{"compound": "bare (100) face of TiN", "system": "(ethylcyclopentadienyl)(pyrrolyl)ruthenium adsorbed on a full inhibitor layer of aniline (bound by aniline → C6H6N* + ½ H2; 4.5 per nm²), 10 Pa gas pressure, 1.78 nm² cell", "method": "transition-state theory on rev-vdW-DF2//r2SCAN+rVV10", "remark": "not checked against measurements; its electronic state is in doubt; with estimated vibrations", "log10(equilibrium coverage) of the molecularly adsorbed species at 250 °C, as a fraction of sites and with reactions neglected": -9.8}
{"compound": "amorphous HfO2 with 6.7 OH per nm²", "system": "reaction O-H* + Mo(PhEt)2 → O-Mo(PhEt)(PhEt·H)* (Mo(PhEt)2 = bis(ethylbenzene)molybdenum), 1.19 nm² cell, gas at 10 Pa", "method": "transition-state theory on optB88-vdW//r2SCAN+rVV10", "remark": "r2SCAN+rVV10 missed its lab check on sticking probabilities; a lower path may exist; crowded by its periodic images; one patch of a glass that a learned potential made; the product can fall back, so it assumes a further step that takes 1 s", "log₁₀ of the net reaction rate per surface site (s⁻¹) at 150 °C, side reactions ignored": -5.8, "log₁₀ of the net reaction rate per surface site (s⁻¹) at 250 °C, side reactions ignored": -5.4, "log₁₀ of the net reaction rate per surface site (s⁻¹) at 350 °C, side reactions ignored": -6.9, "log₁₀ of the net reaction rate per surface site (s⁻¹) at 450 °C, side reactions ignored": -8.1}
{"compound": "bare W(110) surface", "system": "reaction Hf(MeCp)2Me2 → C14H19Hf* + H* (by C-H scission; Hf(MeCp)2Me2 = dimethylbis(methylcyclopentadienyl)hafnium) at a full inhibitor layer of (dimethylamino)trimethylsilane (bound by SiMe3(NMe2) → SiC5H14N* + ½ H2; 2.0 per nm²), less one molecule per cell,, A = 1.48 nm² per cell", "method": "rev-vdW-DF2//r2SCAN+rVV10", "remark": "not checked against measurements; other bonds change too", "transition-state energy relative to the separated reactants [eV]": -1.97, "ΔETS = ETS(with inhibitor) − ETS(without inhibitor), best site on each surface [eV]": 0.10, "ΔEr for forming the adsorbed products from the non-interacting reactants [eV]": -2.65}
{"compound": "amorphous SiO2 with 4.1 OH per nm²", "system": "reaction Mo(MeCp)(CO)2(NO) → Mo(MeCp)(CO)(NO)* + CO (Mo(MeCp)(CO)2(NO) = dicarbonyl(methylcyclopentadienyl)(nitrosyl)molybdenum) at a full inhibitor layer of acetic acid (bound by AcOH + OH* → C2H3O2* + H2O; 3.4 per nm²), 1.45 nm² cell, gas at 10 Pa", "method": "transition-state theory on r2SCAN+rVV10", "remark": "not checked against measurements; an unconfirmed saddle; one patch of a glass that a learned potential made; the separated products may be too high; the slab has a lower form; with estimated vibrations", "log₁₀ of the net reaction rate per surface site (s⁻¹) at 150 °C, side reactions ignored": -17.9, "log₁₀ of the net reaction rate per surface site (s⁻¹) at 250 °C, side reactions ignored": -14.9, "log₁₀ of the net reaction rate per surface site (s⁻¹) at 350 °C, side reactions ignored": -12.8}